Simulation summary

Formula; Symmetry; Case; Method; Remark; Result
(0001) face of bare rhenium; -; ordered monolayer of the thiol C10H5F17S (R-SH → RS* + ½ H2, R = 1H,1H,2H,2H-perfluorodecyl), coverage 3.05 molecules nm⁻², 1 per surface cell; optB88-vdW on rev-vdW-DF2 geometries; not checked against measurements; energy of reaction per attached molecule starting from the unfunctionalised substrate and the gas (negative if downhill) -3.09 eV
cubic iridium; Fm-3m; cleavage through a sheet of Nb on Ir sites in the (111) plane, Nb areal density 3.91 nm⁻², i.e. 1 per 4 in-plane primitive cells, uncharged cell, interlayer spacing 2.22 Å at the cut; RPBE on rescaled r2SCAN geometries; the same calculation in r2SCAN missed its lab check; "E_seg per Nb atom (bulk → relaxed cleavage surface, negative values weaken cohesion) 0.30 eV; change in relaxed work of separation ΔW_sep/W_sep,0 relative to the pure crystal 4.5 %"
elementary step CH3CH(CH3)OH* ⟶ CH3CH(CH2)OH* + H* on a Ru(0001) surface precovered with 4-isopropyltoluene at 0.6 nm⁻²; -; 1.59 nm² cell, cymene: p-cymene; r2SCAN+rVV10//rev-vdW-DF2; "the same calculation in rev-vdW-DF2 missed its lab check on clean surfaces' barriers; any barrier to entering the layer is left out"; E_a,app (from the gas-phase reactant) -0.36 eV
HZO; Pc; Rh at the Hf position (RhHf), total magnetic moment 1 μB for q = -2 and 0 μB for q = -3, metastable configuration at q = -2; HISS; -; "mass-weighted displacement ΔQ between charge states -2 and -3 3.00 amu^½ Å; max. atomic displacement, -2/-3 0.41 angstrom"
Nb2N; P-31m; Zr on Nb's site, rich limits set by the pure elements or spontaneous vacancies, ignoring other compounds; r2SCAN; not checked against measurements; "solution energy of Zr under Nb-rich conditions, relative to bulk Zr -0.57 eV; solution energy of Zr under N-rich conditions, relative to bulk Zr -2.15 eV"
In-Zn-O in the amorphous phase (In:Zn at. ratio 1:2); -; "O atom (bonded to 1 In and 2 Zn; to 2 In and 2 Zn without the defect; 3.00 Å from the defect) at an O vacancy holding one H (charge -1; as H on metal; the missing O was bonded to 4 Zn; nearest metals Zn at 1.7 Å, Zn at 1.7 Å, Zn at 1.9 Å, Zn at 2.3 Å and Zn at 3.2 Å)"; HSE06 on r2SCAN geometries; "such values missed their lab check; a learned potential made the glass; it may ionize in a larger cell; metals trap two of the electrons, and in HSE06 such forms are almost never as stable as charge +1"; C_Q (e²qQ/h) of ¹⁷O -2.67 MHz
amorphous In-Ga oxide (In:Ga = 3:1); -; "O atom (bonded to 2 In and 1 Ga; to 3 In and 1 Ga without the defect; 2.76 Å from the defect) at an O vacancy (charge +2; the missing O was bonded to 2 In and 1 Ga; nearest metals Ga at 2.0 Å, In at 2.5 Å, In at 3.0 Å, In at 3.2 Å and Ga at 3.4 Å)"; r2SCAN; "not checked against measurements; a learned potential made the glass; includes a lasting rearrangement of the glass; without the cell's charged background, about 0.2 eV higher per unit of positive charge; with the core hole its sign may differ"; "ΔE_B(O 1s, initial state) with respect to the pristine-film O average -0.21 eV; O 1s binding energy shift in the initial-state approximation, relative to the same atom without the defect -0.19 eV"
gaseous TeF6; -; name: tellurium hexafluoride; binary-encounter-Bethe (BEB) theory on G0W0 levels//ωB97X-D3(BJ); not checked against measurements; "Maxwellian EII rate coefficient at kT_e = 2 eV 1.2e-17 m³/s; Maxwellian EII rate coefficient at kT_e = 3 eV 2.7e-16 m³/s; Maxwellian EII rate coefficient at kT_e = 5 eV 3.8e-15 m³/s; Maxwellian EII rate coefficient at kT_e = 10 eV 3.6e-14 m³/s"
F on O's site in amorphous Ga-Zn oxide (Ga:Zn = 5:1); -; -; HISS; "a learned potential made the glass; not checked against measurements; a lower hop is often missed; one hop doesn't show how mobile it is"; σ over sites of the minimum single-hop migration barrier, F at q = +1 0.65 eV
amorphous In-Ga-Zn-O (In:Ga:Zn = 5:1:6); -; O atom (bonded to 1 In, 1 Ga and 1 Zn at 1.82 to 2.10 Å), pristine, quenched model 7; LAK on r2SCAN geometries; "such values missed their lab check; a learned potential made the glass"; C_Q (e²qQ/h) of ¹⁷O 3.80 MHz
monoclinic gallium(III) oxide; -; K at the Ga position (KGa), on Ga bonded to 6 O at 2.00 Å on average, magnetization 1 μB per cell at charge -1 and 0 μB per cell at charge -2; DD-r2SCAN; "one charge is never the lowest (negative U); such values missed their lab check"; PL FWHM (0 K, electron capture, initial charge -1) 0.58 eV
bcc Mo Σ9 (221)[1-10] symmetric tilt grain boundary, O diffusion; -; -; r2SCAN; this method missed its lab check; "E_m of interstitial O along [1-10] 1.39 eV; E_m of interstitial O along [11-4] 1.87 eV"
α-cristobalite SiO2(101) with a single-silanol density of 4.9 nm⁻²; -; "reaction O-GaMe2* + glycol → O-GaMe(OCH2CH2OH)* + CH4 (co-reactant's ligand exchange; following O-H* + GaMe3 → O-GaMe2* + CH4; the grafted Ga is bonded to one O and one OH of the surface), slab area 1.63 nm² per cell"; RPBE//r2SCAN+rVV10; not checked against measurements; "overall reaction energy ΔE (isolated reactants → isolated products) -0.72 eV; final-state energy with the by-product desorbed, referenced to the isolated reactants (best site found) -1.07 eV; ΔE_rxn from separated reactants to products still adsorbed on the surface -0.54 eV; desorption energy of the gas-phase product -0.18 eV"
cubic titanium mononitride; Fm-3m; cleavage through a sheet of C on N sites in the (100) plane, 2.79 C/nm² (1 per 4 in-plane primitive cells), charge-neutral cell, cleaved between planes 2.12 Å apart, Ti and N in the outermost layer of both faces; r2SCAN; not checked against measurements; "E_seg per C atom (bulk → relaxed cleavage surface, negative values weaken cohesion) 0.17 eV; change in relaxed work of separation ΔW_sep/W_sep,0 relative to the pure crystal 2.6 %; relaxed cleavage energy (sum over both faces) 3.03 J/m^2"
S substituting for Mo at the coincidence interface of tetragonal MoSi2(110) with O-terminated α-quartz SiO2(0001); -; most stable site, one solute atom per 1.59 nm², matched at 9:7 surface cells, rotated by 19°, SiO2 strained by 4.4% and 4%; r2SCAN; "an idealized interface, with no sites tried inside the SiO2; the partner has distorted"; "minimum S-Si distance from the solute 2.42 angstrom; minimum S-Mo distance from the solute 2.53 angstrom; minimum S-O distance from the solute 3.04 angstrom; net atomic charge of the S solute (Bader) -0.82 e; Voronoi cell volume of the S solute 17.2 Å3"
glassy In2O3; -; "O atom (bonded to 4 In; 3.83 Å from the defect) at interstitial H (charge +1; as a hydroxyl; nearest metals In at 2.4 Å, In at 2.7 Å, In at 2.8 Å, In at 2.9 Å and In at 3.7 Å)"; LAK on r2SCAN geometries; "such values missed their lab check; a learned potential made the glass"; C_Q (e²qQ/h) of ¹⁷O 1.87 MHz